DFT results

Calculations on ThB4 (space group P4/mbm) with r²SCAN yield a DOS at E_F with SOC of 0.20 per eV per atom.